| crystal | symmetry | method | largest spin moment on one atom [μB] |
|---|---|---|---|
| TiVO₃ | #161 | r2SCAN | 2.300 |
| Mg₂Sc₃MnS₈ | #166 | HSE06 | 4.058 |